{"compound": "Rh2Mo", "space_group": "Pnma, #62", "method": "LDA", "density of states within about 0.4 eV of the Fermi level [states/eV per atom]": 0.693}
{"compound": "MgMnSi", "space_group": "P4/nmm", "method": "MGGAC", "density of states within about 0.4 eV of the Fermi level [states/eV per atom]": 0.482, "spin polarisation near the Fermi level [%]": -18.77, "largest spin moment on one atom [μB]": 2.584}
{"compound": "Hf4P3O", "space_group": "Cmmm, #65", "method": "GAM", "density of states within about 0.4 eV of the Fermi level [states/eV per atom]": 0.504}
{"compound": "Ir2V3Nb2Zr", "space_group": "C2, #5", "method": "MS1", "density of states within about 0.4 eV of the Fermi level [states/eV per atom]": 0.750}
{"compound": "CuIrTi6", "space_group": "Pm-3, #200", "method": "SCAN+rVV10", "density of states within about 0.4 eV of the Fermi level [states/eV per atom]": 1.266}
{"compound": "ZnAl2Ga2RuSc3", "space_group": "Amm2, #38", "method": "HSE06", "density of states within about 0.4 eV of the Fermi level [states/eV per atom]": 0.526, "shear modulus (Hill average) [GPa]": 52.35, "Young's modulus (Hill average) [GPa]": 133.7, "highest zone-centre vibration of the computed cell [cm⁻¹]": 357.1, "energy of mixing from Sc3RuGa2Al3 and Sc3RuGa2Zn3 in the P-62m structure [meV/atom]": 0.936, "Poisson's ratio (Hill average)": 0.277}
{"compound": "Cr2WTa", "space_group": "P4/mmm, #123", "method": "vdW-DF3-opt2", "density of states within about 0.4 eV of the Fermi level [states/eV per atom]": 0.628}
{"compound": "ordered Hf1.5Zr1.5Co2Si3", "space_group": "Amm2, #38", "system": "Fe at the Co position (site 2 of 2), 1 in 12", "method": "PBEsol", "density of states within about 0.4 eV of the Fermi level [states/eV per atom]": 0.753}
{"compound": "Hf3S2Te4", "space_group": "P3m1", "system": "As substituting for Te (site 1 of 4), 1 in 16", "method": "r2SCAN+SOC", "density of states within about 0.4 eV of the Fermi level [states/eV per atom]": 0.157}
{"compound": "Al5Ag2Ni", "space_group": "R3m, #160", "system": "Au at the Ag position (next to 6 Ag and 6 Al), 1 in 8", "method": "r2SCAN", "density of states within about 0.4 eV of the Fermi level [states/eV per atom]": 0.403}
{"compound": "ZnNi4O5", "space_group": "C2/m, #12", "method": "PBEsol", "remark": "not the ground state; doubtful: the moment doesn't fit the electron count, so bands are partly filled on this k-mesh", "density of states within about 0.4 eV of the Fermi level [states/eV per atom]": 0.570, "spin polarisation near the Fermi level [%]": -17.83, "largest spin moment on one atom [μB]": 1.410}
{"compound": "Ni2Fe", "space_group": "P-62m, #189", "system": "neutral Fe monovacancy (site 2 of 2), 27-atom cell", "method": "r2SCAN", "density of states within about 0.4 eV of the Fermi level [states/eV per atom]": 0.782, "spin polarisation near the Fermi level [%]": -65.44, "net spin moment of the cell [μB]": 35.96, "largest spin moment on one atom [μB]": 3.239}
{"compound": "MoHf4C3N2", "space_group": "R-3m, #166", "system": "neutral C monovacancy (next to 3 Hf and 3 Mo), 30-atom cell", "method": "PBEsol", "density of states within about 0.4 eV of the Fermi level [states/eV per atom]": 0.272}
{"compound": "GaCrV6", "space_group": "Pm-3, #200", "method": "v2-sregTM", "density of states within about 0.4 eV of the Fermi level [states/eV per atom]": 1.077}
{"compound": "Ga2Sc5Te", "space_group": "Fmmm, #69", "system": "Zn at the Ga position, 1 in 8", "method": "HSE06", "density of states within about 0.4 eV of the Fermi level [states/eV per atom]": 0.681}
{"compound": "Pd3Se2", "space_group": "R32, #155", "system": "neutral Se self-interstitial, 45-atom cell", "method": "PBEsol", "density of states within about 0.4 eV of the Fermi level [states/eV per atom]": 0.422}
{"compound": "Sc4C2Bi", "space_group": "R-3m, #166", "system": "Cd at the Bi position, 1 in 4", "method": "optB88-vdW", "density of states within about 0.4 eV of the Fermi level [states/eV per atom]": 0.670}
{"compound": "InIr3B", "space_group": "R-3m, #166", "method": "GAM", "density of states within about 0.4 eV of the Fermi level [states/eV per atom]": 0.429}
{"compound": "PrRu2Ge2", "space_group": "I4/mmm", "system": "neutral Pr vacancy, 25-atom cell", "method": "r2SCAN", "density of states within about 0.4 eV of the Fermi level [states/eV per atom]": 0.959, "spin polarisation near the Fermi level [%]": 48.57, "net spin moment of the cell [μB]": 9.312, "largest spin moment on one atom [μB]": 2.057}
{"compound": "AgAu12Pt3", "space_group": "P4/mmm, #123", "system": "Zn at the Au position (site 4 of 5), 1 in 24", "method": "r2SCAN+D3(BJ)-ATM", "density of states within about 0.4 eV of the Fermi level [states/eV per atom]": 0.303}
{"compound": "Ag4GeSb3Te8", "space_group": "R-3m", "system": "P substituting for Te (next to 3 Ag and 3 Sb), 1 in 16", "method": "HISS", "density of states within about 0.4 eV of the Fermi level [states/eV per atom]": 0.240}
{"compound": "ZrS", "space_group": "P4/nmm, #129", "system": "Fe at the Zr position, 1 in 16", "method": "r2SCAN", "remark": "doubtful: the cells may differ in a second way, such as a distortion that only some of them made, so their differences needn't come from the stated change", "density of states within about 0.4 eV of the Fermi level [states/eV per atom]": 0.480}
{"compound": "LaBiRu2O6", "space_group": "R3", "system": "Pb substituting for Bi, 1 in 4", "method": "optB86b-vdW", "remark": "doubtful: the average over energy may be far from the value at the Fermi level itself, and can even change the other way", "density of states within about 0.4 eV of the Fermi level [states/eV per atom]": 0.741}
{"compound": "full-Heusler GaMnCo2", "system": "Bi at the Co position, 1 in 16", "method": "PBEsol", "density of states within about 0.4 eV of the Fermi level [states/eV per atom]": 0.646, "spin polarisation near the Fermi level [%]": 39.21, "net spin moment of the cell [μB]": 35.01, "largest spin moment on one atom [μB]": 2.788}
{"compound": "GaMn", "space_group": "R-3m, #166", "system": "Hg at the Ga position (site 2 of 3), 1 in 13", "method": "r2SCAN", "density of states within about 0.4 eV of the Fermi level [states/eV per atom]": 0.585, "spin polarisation near the Fermi level [%]": -38.60, "net spin moment of the cell [μB]": 38.99, "largest spin moment on one atom [μB]": 3.467}
{"compound": "Ga6IrRuBa2", "space_group": "Fm-3m, #225", "system": "Ni at the Ru position, 1 in 4", "method": "LDA", "density of states within about 0.4 eV of the Fermi level [states/eV per atom]": 0.396}
{"compound": "Zn9Ru2La3", "space_group": "C2/m, #12", "system": "neutral O at an interstitial site, 28-atom cell", "method": "vdW-DF3-opt2", "density of states within about 0.4 eV of the Fermi level [states/eV per atom]": 0.576}
{"compound": "Mo3VSe8", "space_group": "Pmm2", "method": "r2SCAN+rVV10", "density of states within about 0.4 eV of the Fermi level [states/eV per atom]": 0.337}
{"compound": "β-W-type InNb3", "system": "Ni at the In position, 1 in 8", "method": "r2SCAN", "density of states within about 0.4 eV of the Fermi level [states/eV per atom]": 1.212}
{"compound": "Sn2YCa", "space_group": "P4/mmm, #123", "system": "Ge at the Sn position, 1 in 16", "method": "PBEsol", "density of states within about 0.4 eV of the Fermi level [states/eV per atom]": 0.595}
{"compound": "Sc4Sn2N", "space_group": "I4/mmm", "method": "LDA", "density of states within about 0.4 eV of the Fermi level [states/eV per atom]": 0.650}
{"compound": "NiPtSi", "space_group": "P4/nmm, #129", "system": "In at the Si position, 1 in 8", "method": "r2SCAN", "density of states within about 0.4 eV of the Fermi level [states/eV per atom]": 0.183}